Relaxed structures from a DFT study of Y on Al's site next to Zn on Al's site in AlN (P63mc)

They can include metastable forms, forms that only their symmetry keeps from distorting, and reference structures, such as a clean host or a free molecule. Many lattices were held, and may come from another functional. Learned potentials proposed many of the starting structures, and made any amorphous part.

A supercell with the defect (78 Al, 80 N, 1 Y and 1 Zn atoms, charge +1, net moment 2 μB), relaxed in HSE06:
160
Lattice="-12.4285 0 0 6.2142 -5.3817 9.9579 -1.5536 13.4542 0" pbc="T T T"
Al -12.445 1.85 0
Al -3.107 1.796 0.001
Al -9.308 1.866 0
Al -7.751 4.497 0.007
Al -4.663 4.479 0.006
Al -1.572 4.489 0.001
Al -9.307 7.14 0.005
Al -3.134 7.149 0.007
Al -6.21 7.175 0.004
Al -7.73 9.868 0.001
Al -4.677 9.865 -0.001
Al -9.17 12.602 0.029
Al -6.194 12.571 0.009
Al -3.169 12.551 0.001
N -7.763 -0.89 1.905
N -4.662 -0.893 1.904
N -1.554 -0.899 1.901
N -9.322 1.797 1.9
N -6.214 1.79 1.896
N -3.106 1.789 1.899
N 0.001 1.796 1.9
N -10.877 4.486 1.895
N -7.764 4.485 1.909
N -4.661 4.483 1.912
N -1.557 4.479 1.899
N -9.314 7.164 1.905
N -6.213 7.176 1.912
N -3.116 7.17 1.913
N -0.006 7.17 1.896
N -7.757 9.872 1.904
N -4.668 9.872 1.904
N -1.571 9.87 1.896
N -10.872 -0.898 2.074
N -10.878 9.867 2.085
Al -10.879 0.923 2.533
Al -7.767 0.915 2.5
Al -4.659 0.9 2.493
Al -1.551 0.898 2.49
Al -9.325 3.594 2.488
Al -6.214 3.582 2.486
Al -3.105 3.581 2.486
Al -0.001 3.591 2.489
Al -10.879 6.274 2.484
Al -7.757 6.272 2.5
Al -4.667 6.273 2.503
Al -1.559 6.266 2.479
Al -9.266 8.938 2.495
Al -0.062 8.94 2.499
Al -6.205 8.966 2.501
Al -3.123 8.969 2.486
Al -7.755 11.663 2.506
Al -4.662 11.666 2.496
Al -1.575 11.654 2.541
Al -10.853 11.713 2.582
N -9.303 -1.797 4.447
N -6.212 -1.786 4.394
N -3.109 -1.787 4.39
N -0.014 -1.8 4.425
N -7.772 0.896 4.394
N -4.662 0.897 4.391
N -1.548 0.896 4.389
N 1.552 0.915 4.421
N -9.326 3.587 4.383
N -6.218 3.577 4.382
N -3.1 3.581 4.384
N 0.001 3.589 4.386
N -7.761 6.282 4.41
N -4.663 6.276 4.424
N -1.543 6.276 4.372
N 1.552 6.277 4.378
N -9.323 8.972 4.383
N -6.214 8.966 4.412
N -3.104 8.978 4.377
N -0.002 8.974 4.393
Al -3.082 7.187 4.938
Al -7.753 -0.886 5.009
Al -4.657 -0.893 4.985
Al -1.559 -0.891 4.993
Al 1.544 -0.888 4.981
Al -9.322 1.799 4.993
Al -6.215 1.787 4.98
Al -3.103 1.786 4.973
Al -0.005 1.801 4.991
Al -7.772 4.469 4.96
Al -4.66 4.455 4.953
Al -1.548 4.484 4.965
Al 1.552 4.483 4.975
Al -9.333 7.172 4.965
Al -6.216 7.177 5.007
Al 0.005 7.169 4.972
Al -7.771 9.878 4.976
Al -4.651 9.877 4.97
Al -1.56 9.869 4.996
Al 1.554 9.86 4.999
N -3.058 7.196 6.824
N -6.232 -3.575 6.861
N -3.086 -3.572 6.86
N 0.007 -3.588 6.889
N 3.107 -3.591 6.889
N -7.77 -0.893 6.894
N -4.66 -0.899 6.884
N -1.549 -0.892 6.885
N 1.553 -0.898 6.881
N -6.218 1.781 6.879
N -3.103 1.778 6.872
N -0.002 1.798 6.887
N 3.103 1.787 6.885
N -4.656 4.44 6.855
N -7.781 4.458 6.85
N -1.546 4.49 6.865
N 1.553 4.488 6.874
N -9.34 7.188 6.85
N 0.01 7.183 6.865
N -6.201 7.165 6.979
Al -4.571 6.243 7.307
Al -6.234 3.572 7.447
Al -3.08 3.568 7.439
Al -7.836 6.238 7.419
Al -1.529 6.281 7.448
Al -6.211 9.043 7.435
Al -6.219 -1.783 7.475
Al -3.099 -1.779 7.471
Al 0.003 -1.789 7.469
Al 3.103 -1.792 7.471
Al -7.777 0.897 7.48
Al -4.66 0.896 7.467
Al -1.548 0.896 7.474
Al 1.549 0.893 7.471
Al 0.004 3.588 7.469
Al 3.09 3.573 7.469
Al 1.548 6.279 7.463
Al -3.1 8.975 7.455
Al 0.003 8.969 7.472
Al 3.106 8.971 7.469
N -4.288 6.159 9.213
N -4.658 -4.269 9.3
N -2.982 3.521 9.337
N 4.442 6.158 9.288
N -1.558 -4.475 9.367
N 1.553 -4.482 9.372
N 4.666 -4.487 9.371
N -6.234 -1.753 9.369
N 0.001 -1.794 9.372
N 3.099 -1.798 9.372
N -3.088 -1.744 9.37
N -4.666 0.911 9.37
N -1.539 0.894 9.373
N 1.539 0.879 9.373
N 4.636 0.889 9.377
N -6.335 3.542 9.353
N 3.046 3.54 9.367
N 0.01 3.581 9.368
N -1.495 6.274 9.355
N 1.518 6.274 9.362
Y -6.15 7.099 9.838
Zn -4.656 4.342 9.855
Al 0.01 -3.573 9.957
Al -4.665 -0.886 9.953
Al -6.239 1.771 9.955
Al 4.565 4.427 9.956
